Compound, Symmetry, System, Functional, Remark, Result
ordered In0.625Al0.375Sb, Cm, "neutral point defect V_Sb (site 6 of 8), 48 atoms per supercell, pure elements as reference", DFT (PBEsol), doubtful, defect formation energy 1.86 eV
1T-SnSSe, -, "neutral point defect V_S, 27 atoms per supercell, pure elements as reference", MACE-MPA-0+D3(BJ) (machine-learned potential), -, defect formation energy 1.83 eV
Tb2Fe2CSi2(010) slab, C2/m, t_film = 3.9 Å, DFT (PBEsol), -, electronic density of states near the Fermi level (within about 0.2 eV) 2.632 states/eV per atom; spin polarization P close to the Fermi level -71.70 %; largest local spin magnetic moment μ_spin 5.748 μ_B
Zr2O, Pnnm, -, MACE-MPA-0 (machine-learned potential), doubtful: it relaxed to a cell whose proportions differ from the given one's by over 8%, average volume per atom 16.5 Å³/atom
Sn6GeSi5, P3m1, "neutral point defect V_Sn (site 4 of 6), supercell of 36 atoms", PBE0, "doubtful: the moment doesn't fit the electron count, so bands are partly filled on this k-mesh", calculated occupied-unoccupied gap 0.000 eV; net spin magnetization integrated over the cell 0.500 μ_B; largest local spin magnetic moment μ_spin 0.055 μ_B
Hf2Pt9Zn, P4/mmm, "Ti substituting for Hf, 1 in 8", DFT (r2SCAN), -, electronic density of states near the Fermi level (within about 0.4 eV) 0.497 states/eV per atom
Ru2Co3(001) slab, Immm, t_film = 12.6 Å, HISS, "doubtful: the run may have ended in a false, metastable or unconverged electronic or spin state", work function Φ 3.84 eV
SrMg5Zn2, Immm, -, hybrid DFT (HSE06), -, electronic density of states near the Fermi level (within about 0.4 eV) 0.416 states/eV per atom
Pd5AgSn3(11-20) slab, P63/mcm, t_film = 7.9 Å, DFT (PBEsol), -, electronic density of states near the Fermi level (within about 0.2 eV) 0.513 states/eV per atom
PtHg, P4/mmm, "(110) surface, 12.6 Å film", DFT (PBEsol), doubtful, electronic density of states near the Fermi level (within about 0.2 eV) 0.363 states/eV per atom
Ti4Ru5Al, P4/mmm, "(101) surface, 6.0 Å film", DFT (r2SCAN), -, γ_surf 3.05 J/m²
beta-WB, Cmcm, "(100) surface, 6.3 Å film", DFT (PBEsol), -, electronic density of states near the Fermi level (within about 0.2 eV) 0.497 states/eV per atom